Computed values

At the HISS level, the near-interface C_Si centre for SiO2 on the polar faces of 4H-SiC, interface model 3 (interface 1 between 4H-SiC (Si face, (0001)) and amorphous SiO2, 1.7 Å into the SiO2, 4 O nearest neighbours) (remark: one site in one model; one charge is only metastable; the same calculation in HSE06 missed its lab check) shows a thermodynamic transition level ε(0/-1) relative to the 4H-SiC valence band maximum of 4.80 eV and a thermodynamic transition level ε(0/-2) relative to the 4H-SiC valence band maximum of 3.86 eV.